compound, space group, case, method, result
orthorhombic Sc4AgAl3(100), #47, -, DFT (r2SCAN), E_surf 1.58 J/m2
Mg4PtCu, I422, compare: mixture, DFT (PBEsol), volume V from the PBE functional revised for solids (PBEsol) 18.04 Å³/atom; formation energy calculated with the PBEsol functional -0.395 eV atom⁻¹
VCrC, P21212, -, DFT (r2SCAN), calculated density 6.21 g/cm^3; decomposition energy ΔE_d (compound minus competing phases) 128 meV/atom; cohesive energy per atom 5.53 eV atom⁻¹; N(E_F) 0.59 per eV per atom
monoclinic Li2Fe(CO3)2, #14, -, DFT (r2SCAN), magnetic moment 0.00 μB/atom